With r2SCAN on r2SCAN+rVV10 geometries, we obtain for a surface Ru atom (bonded to 9 Ru, and to F of the adsorbate; 1.2 Å below the adsorbate-free surface's top heavy atom; one of 2 alike) beside intact adsorbed SF4 on Ru(0001), with a quarter layer of O in hcp hollows (2×2) (coverage 0.99 per nm²) (remark: at best metastable, as a reacted form is lower; a bond of the surface opens) a Q_Bader of Ru (ground state) of 0.14 e, a final-state Bader charge of Ru, including the core-hole charge of -0.15 e and a spread of initial-state Ru 3d5/2 binding-energy shifts over like sites (maximum minus minimum) of 0.29 eV.